Calculated properties

AgCuAl₂ (P6̄m2) | EAM (force field) (remark: doubtful: it relaxed to a cell whose proportions differ from the given one's by over 8%; without LO-TO splitting) | top zone-centre optical mode 275 cm^-1
Cd₅S₂Se₂Te (I4̄m2) | Stillinger-Weber (force field) (remark: without LO-TO splitting) | top zone-centre optical mode 365 cm^-1
W2MoSi6 (C2/m) | PET-MAD-S 1.6 (machine-learned potential) (remark: without LO-TO splitting) | top zone-centre optical mode 441 cm^-1
CaZrSi₂ (Amm2) | MACE-MPA-0 (machine-learned potential) (remark: without LO-TO splitting) | top zone-centre optical mode 338 cm^-1
BaCaSi4 (C2221) | PET-MAD-S 1.6 (machine-learned potential) (remark: without LO-TO splitting) | top zone-centre optical mode 417 cm^-1
BePdF₆ (R3̄) | GGA-PBE (remark: without LO-TO splitting) | top zone-centre optical mode 571 cm^-1
Mo3CrN4 (P-6m2) | PET-OMat-S (machine-learned potential) (remark: without LO-TO splitting) | top zone-centre optical mode 599 cm^-1
Ga4AlP4As (Imm2) | PET-OMat-S (machine-learned potential) (remark: without LO-TO splitting) | top zone-centre optical mode 426 cm^-1